Simulation summary

Q: What does DFT-r2SCAN give for Cr3B4(150) surface (Immm)?
A: The WF is 4.87 eV.
Measurements on Cr3B4 (Immm) find a work function of 3.1 eV (thermionic emission).